{"formula": "CaNi₂Al", "sg": "#123", "xc": "SevenNet-l3i5 (machine-learned potential)", "C44 [GPa]": 44.57, "ν (Hill average)": 0.308}